First-principles data

LAK with a full core hole on r2SCAN geometries run on amorphous In-Ga-Zn oxide (In:Ga:Zn = 1:2:1), O atom (neighbours Ga at 1.87 Å (which has 4 O), Zn at 2.08 Å (4 O), In at 2.18 Å (6 O), In at 2.40 Å (6 O); 2.6 Å from the defect) at an O vacancy (charge +2; the missing O was bonded to 1 In and 2 Ga; nearest metals In at 2.4 Å, Ga at 2.4 Å, Zn at 2.7 Å, Zn at 2.8 Å and Zn at 3.0 Å) (remark: such values missed their lab check; a learned potential made the glass) finished: oxygen K-edge absorption threshold shift ΔE relative to the same atom in the absence of the defect = -0.26 eV, O K-edge XAS centroid shift vs. the same atom in the defect-free structure = -0.32 eV
r2SCAN ΔSCF on r2SCAN+rVV10 geometries run on β-Si3N4(0001) with 6.0 NH2 and 6.0 NH per nm², C atom (in a molecule with no bond to the surface; bonded to 3 H and N; one of 8 alike) of intact adsorbed Zr(NMe2)4, coverage 0.67 per nm² (remark: not checked against measurements) finished: C 1s CLS relative to gas-phase Zr(NMe2)4 reference (C bonded to 3 H and N, mean over 8 atoms) = -1.00 eV, initial-state part of the C 1s shift (relative to C bonded to 3 H and N in gaseous Zr(NMe2)4, a mean over 8 such atoms) = -0.06 eV, C 1s CLS, final-state part, vs. C bonded to 3 H and N in Zr(NMe2)4(g), 8-atom average of such atoms = -0.94 eV
r2SCAN on r2SCAN+rVV10 geometries run on Mo(110)-(2×1) with 0.5 ML of O in threefold hollow sites, surface Mo atom (bonded to 2 O and 10 Mo, and to Cl of the adsorbate; 1.1 Å below the adsorbate-free surface's top heavy atom) beside intact adsorbed HfCp2Cl2, coverage = 0.89/nm2 finished: net Bader charge of the molybdenum atom in the ground state = 0.64 e, atoms-in-molecules (AIM) charge on Mo with the core vacancy present and its charge counted = 0.18 e
DFT-r2SCAN run on Ta_Cu at the Al-terminated θ-CuAl2(001)/O-terminated α-quartz SiO2(0001) coincidence interface, substituting for Cu 2.2 Å from the interface plane, one solute atom per 1.08 nm², matched at 3:5 surface cells, rotated by 15°, SiO2 strained by 3.5% and -0.4% (remark: not checked against measurements; an idealized interface, with no sites tried inside the SiO2; the partner has distorted) finished: ΔE_seg from a substitutional site in bulk CuAl2 (negative = attractive) = -0.29 eV
r2SCAN+rVV10 run on clean Ir(100) surface after uptake of 10.2 S atoms/nm², reaction H2S(g) → S(surface) + H2(g), surface area of 1.18 nm² per cell (remark: this method missed its lab check) finished: average reaction energy from zero to this coverage = -1.80 eV
DD-PBE0 on HSE06 geometries run on theta-Al2O3, F–H defect pair (F_O–H_i), charge -1, spin 1/2, on the O site with 3 Al at a mean 1.83 Å, about C1 symmetry, nucleus: Al with 6 O at 1.79 to 2.03 Å, 3.24 Å from the atom with the most spin (remark: this charge is never the stable one) finished: ²⁷Al CQ = -7.94 MHz, atomic spin population (Voronoi partitioning) = 0.013 electrons
ωB97M(2) with measured sublimation enthalpies and rev-vdW-DF2's formation energy of the solid run on reaction MoI4(g) + 10/3 SiH3N(CH3)2(g) → MoSi2(s) + 4/3 SiI3N(CH3)2(g) + 2 CH3NCH2(g) + 6 H2(g) (remark: the same calculation in ωB97M-V missed its lab check) finished: change in enthalpy on reaction, ΔH, at 298 K = -1.62 eV
RPBE ΔSCF on r2SCAN+rVV10 geometries run on bare Ag(111) surface, C atom (in C2H5Zn; bonded to 2 H, C and Zn) of the adsorbed product of the step ZnEt2 → ZnEt* + Et*, coverage = 0.87/nm2 (remark: its lab check passed, but had no case like this; the product may have lower forms) finished: C 1s binding energy (referenced to the Fermi level, calibrated to one measured line) = 283.36 eV
binary-encounter-Bethe (BEB) theory on G0W0 levels//ωB97X-D3(BJ) run on gaseous BiH2, name: bismuth dihydride (remark: not checked against measurements) finished: k_ion (Maxwellian electrons, kBT = 2 eV) = 5e-16 m³/s, k_ion (Maxwellian electrons, kBT = 3 eV) = 3.1e-15 m³/s, k_ion (Maxwellian electrons, kBT = 5 eV) = 1.6e-14 m³/s, k_ion (Maxwellian electrons, kBT = 10 eV) = 6.2e-14 m³/s
PBE0-D3(BJ)//ωB97X-D3(BJ) run on exchange reaction Co(CH2CHCH2)(CO)3(g) + TiCl4(g) → CoCl(CO)3(g) + Ti(CH2CHCH2)Cl3(g) (remark: not checked against measurements) finished: relative enthalpy ΔH of the singlet TS in step 2 of 2 at 298 K (separated reactants as zero) = 90.2 kJ/mol
r2SCAN+rVV10 run on ZnF2(110) with one added ZnF2 unit, added Zn atom (originally bonded to 5 F) carrying 2 HCOO (the surface has 2 F fewer), 1.65 nm² cell finished: Bader charge q of the zinc atom = 1.45 e, total Bader charge of the ligands = -1.32 e, Zn atom outward displacement = 0.30 Å, smallest bond length linking the zinc atom to the surface = 1.93 Å, remaining back-bond count of the Zn atom to the surface = 3
PBE0-D3(BJ)//ωB97X-D3(BJ) run on the gas-phase protolysis SiHCl3 + CH3SH → SiCl3SCH3 + H2 finished: enthalpy change of the reaction at 298 K = -53.9 kJ/mol
ωB97M-V/SMD//B3LYP-D4 with 12 explicit outer waters plus a DLPNO-CCSD(T) correction found without them run on dissociation of aqueous [Co(HSO4)(H2O)5]²⁺ into [Co(SO4)(H2O)5]⁺ and H⁺, ligand, in any protonation state: sulfate (remark: the same calculation in ωB97M-V/SMD missed its lab check; the method's mean absolute error on like measurements is 1.9 log units) finished: dissociation constant (pKa, 25 °C) = -8.2
rev-vdW-DF2 run on atomic H adsorbed on Al/Rh-terminated RhAl(110) precovered with 11.9 F per nm², 1.01 nm² cell (remark: the surface itself rearranges; an adsorbed state may be short-lived; the layer has a lower arrangement that the search missed; may include a further rebuilding of the surface) finished: Bader net charge Q_ads = -0.24 e, work function shift upon adsorption = 0.13 eV, largest harmonic frequency of the adsorbed species = 1171 cm^-1
RPBE//rev-vdW-DF2 run on the reaction Ru(Me-amd)2(CO)2* → Ru(CH3NC(CH3)NCH2)(Me-amd)(CO)2* + H* on Ru(10-15) precovered with 5.9 CH3 per nm², 1.69 nm² cell, Me-amd: N,N'-dimethylacetamidinate (remark: the layer rearranges into a higher form than its reference, and a lower one may exist; the search may have missed a lower arrangement of the layer) finished: transition-state level on the energy profile, with the gas-phase reactant as zero = 4.34 eV, coverage-induced shift of the transition-state energy from its clean-surface value, both relative to the gas phase = 5.30 eV
DFT-r2SCAN run on polar orthorhombic (Pca21) ZrO2 with La on 12.5% of the cation sites and Mo on 6.25% of the cation sites, zero stress, one Zr26La4Mo2O64 special quasirandom structure (SQS) finished: mean strain-clamped static permittivity, electronic plus ionic = 32.0, long-axis (a) static dielectric constant, strain-clamped = 23.4, static dielectric constant along b at fixed strain = 35.5, static dielectric constant along the polar c axis at fixed strain = 37.0